crystal & symmetry & lab value & functional & theoretical band gap [eV] \\
\hline
Ga$_{3}$AlAs$_{4}$ & Cm & Ga0.75Al0.25As (alloy, F-43m): band gap = 1.81 eV (film, 300 K, direct, reflectivity) & HSE06@PBE & 1.1 \\